{"compound": "GeAs4STe6", "space_group": "P-3m1", "system": "+1.5% biaxial strain in the (0001) plane", "method": "rev-vdW-DF2", "mean atomic volume [A^3/atom]": 27.1}